Calculated properties

Formula  Space group  Case  Theory  Remark  Result  expt.
Nb3Co2NiSi3(110) surface  No. 62  -  r2SCAN meta-GGA  -  γ_surf 2.80 J/m^2  -
KBa24Sb6I29  C2/m  (20-1) surface  r2SCAN meta-GGA  -  γ_surf 0.15 J/m^2  -
Ag4Au9  Fm-3m  (110) surface  r2SCAN meta-GGA  -  work function φ 4.80 eV  -
La2NTe  No. 129  -  r2SCAN meta-GGA  -  formation energy per atom -1.72 eV atom⁻¹  -
Sr4GeTe2(11-2) surface  No. 9  -  r²SCAN+rVV10  may be polar  γ_surf 0.74 J/m^2  -
Mg2Ti2Pt3  No. 139  -  DFT (PBEsol)  -  cell volume per atom 16.1 Å³/atom  -
Sr3MgGe5O14  P321  -  HSE06 hybrid DFT  -  computed electronic band gap 4.84 eV  -
Sm3IrIn5  No. 150  -  r2SCAN meta-GGA  -  formation energy per atom -0.64 eV atom⁻¹  -
Tl2Mg2S3  No. 166  -  DFT (PBEsol)  -  computed E_g (direct) 2.08 eV; bandgap calculated with spin–orbit coupling (SOC) 0.89 eV  -
MgV2F12  No. 148  -  r²SCAN+U+rVV10  -  cell volume per atom 11.9 Å³/atom  -
Ac2MgGeO6  No. 36  -  HSE06 hybrid DFT  -  formation energy per atom -2.82 eV atom⁻¹  -
Cs12(HF)(SH)6(SeH)4Te  Pm  -  r²SCAN+rVV10  -  formation energy per atom -1.01 eV atom⁻¹  -
BaMo6O12  No. 87  -  HSE06 hybrid DFT  -  magnetic moment 0.00 μ_B/atom  -
YInO2  No. 166  -  r²SCAN+rVV10  -  formation energy per atom -2.53 eV atom⁻¹  -
GdSb8(BF4)7F36(001) surface  No. 6  -  r²SCAN+rVV10  -  γ_surf 0.19 J/m^2  -
selenium dioxide (SeO2)  No. 19  -  r²SCAN+D4  -  formation energy per atom -0.72 eV atom⁻¹  SeO2 (P42/mbc): formation enthalpy -236.1 kJ/mol (298 K)